Computed values

Crystal, Space group, Case, Functional, Result, measured
bismuth in silicon (001) strained by +2% and exposed to bromine at Δμ = −0.45 eV, -, -, LDA, surface free energy 0.684 J/m²; chemical potential at which the surface clears -1.13 eV; average of the surface stress 0.310 N/m; margin to a phase boundary 0.68 eV; segregation energy (E_segr) -1.52 eV, -
LiIO3, R-3, -, HSE06+D3, enthalpy of formation -0.85 eV/atom, LiIO3 (P63): formation enthalpy = -120.31 kcal/mol (298 K)
BaCsGe2O7Sc, "P2_1/m, monoclinic", -, "r2SCAN with spin-orbit coupling, ΔSCF scaled to measurement", Pb²⁺ ¹S₀ → ³P₁ (A band) absorption energy 4.94 eV, -
As2O3 (arsenic(III) oxide), "Cc, monoclinic", -, DD-r2SCANH with spin-orbit coupling, "smallest vertical gap relative to the band gap Eg, both from DD-r2SCANH 0.41 eV", -
BaRhGe3, I4mm, (100) surface, r²SCAN, work function φ 3.52 eV, -
AsK3Se4, "R3c, rhombohedral", H_i defect, the study of a defect in HSE06 (on r2SCAN+rVV10's structures), EC − ED (HSE06) 0.75 eV; defect acceptor ionization energy EA − EV calculated with HSE06 1.32 eV; HSE06 energy separation between the deepest defect level and the nearest band edge 0.75 eV, -
Ga3Ni2 (01-11) surface, "P-3m1, trigonal", spin-restricted, r²SCAN, surface energy 1.37 J/m², -
MgAlBO4, Pnma, -, r²SCAN, ρ 3.47 g/cc; energy above the lowest-energy combination of other phases -8 meV/atom; energy of cohesion 6.28 eV/atom, "density = 3.48 g/cm³ (sinhalite, specific gravity)"